DFT results

compound  system  functional  mean Born effective charge of Si [e]  mean Born effective charge of Hf [e]  mean Born effective charge of Zr [e]  mean Born effective charge of O [e]
Pca2₁ Hf0.5Zr0.5O2 with 6.25% Si on the cation sites  (001) film, equibiaxial strain -3%, one SQS realization, cell contents Hf15Zr15Si2O64  r2SCAN+rVV10  4.06  5.22  5.33  -2.60